{"formula": "Al4N3P", "sg": "P-43m", "xc": "DFT-PBEsol", "remark": "without LO-TO splitting", "top optical phonon [cm⁻¹]": 579}
{"formula": "MgZrIrCo", "sg": "#216", "case": "-1.5% isotropic strain within the (110) plane", "xc": "DFT-PBEsol", "remark": "without LO-TO splitting", "top optical phonon [cm⁻¹]": 330}
{"formula": "GeSi5", "sg": "Imm2", "case": "-0.75% uniaxial strain along [010]", "xc": "DFT-PBEsol", "remark": "without LO-TO splitting", "top optical phonon [cm⁻¹]": 503}
{"formula": "KInO2", "sg": "#194", "case": "-1% isotropic strain within the (11-20) plane", "xc": "r²SCAN+D4", "remark": "without LO-TO splitting", "top optical phonon [cm⁻¹]": 525}
{"formula": "ZnIn3PTe4", "sg": "#1", "xc": "DFT-HSE06", "remark": "without LO-TO splitting", "top optical phonon [cm⁻¹]": 319}
{"formula": "MgSrPdAg", "sg": "#160", "xc": "DFT-PBEsol", "remark": "without LO-TO splitting", "top optical phonon [cm⁻¹]": 277}
{"formula": "ordered In0.5Al0.5As0.75Sb0.25", "sg": "#8", "xc": "DFT-r2SCAN", "remark": "without LO-TO splitting", "top optical phonon [cm⁻¹]": 348}
{"formula": "V2Al3", "sg": "C2/m", "xc": "PET-OMAD-S (machine-learned potential)", "remark": "without LO-TO splitting", "top optical phonon [cm⁻¹]": 371}
{"formula": "Rb2SCl6", "sg": "#225", "case": "in the Rb2SeCl6 lattice", "xc": "DFT-r2SCAN", "remark": "without LO-TO splitting", "top optical phonon [cm⁻¹]": 340}
{"formula": "BaLuO6I", "sg": "#149", "case": "(0001) in-plane biaxial strain of +3%, no out-of-plane cell relaxation", "xc": "DFT-PBEsol", "remark": "without LO-TO splitting", "top optical phonon [cm⁻¹]": 639}
{"formula": "Cs2K2Cd4AsP3", "sg": "Cm", "case": "at 2 GPa", "xc": "DFT-PBEsol", "remark": "without LO-TO splitting", "top optical phonon [cm⁻¹]": 315}
{"formula": "ordered Mg0.75Cd0.25O", "sg": "#47", "xc": "DFT-r2SCAN", "remark": "without LO-TO splitting", "top optical phonon [cm⁻¹]": 596}
{"formula": "VNiSi", "sg": "#194", "xc": "DFT-PBEsol", "remark": "without LO-TO splitting", "top optical phonon [cm⁻¹]": 410}
{"formula": "TiAl3-type TaPd3", "case": "+3.6% axial strain in the [100] direction", "xc": "DFT-r2SCAN", "remark": "without LO-TO splitting", "top optical phonon [cm⁻¹]": 208}
{"formula": "TiPtZnIn", "sg": "#216", "case": "in the TiNiZnIn lattice", "xc": "DFT-HSE06", "remark": "without LO-TO splitting", "top optical phonon [cm⁻¹]": 235}
{"formula": "GaAl6BN8", "sg": "#115", "case": "-1% isotropic strain within the (001) plane", "xc": "DFT-PBEsol", "remark": "without LO-TO splitting", "top optical phonon [cm⁻¹]": 825}